Within HSE06//r2SCAN+rVV10, the removal of one surface atom as SiCl(g) on initially bare Si(100), with buckled dimers (p(2×2)), after adsorbing 3.4 HCl per nm² (1.18 nm² cell) (remark: not checked against measurements; an upper bound) is found to have a removal energy (at the easiest site found, with any ligands taken from the surface) of 6.12 eV.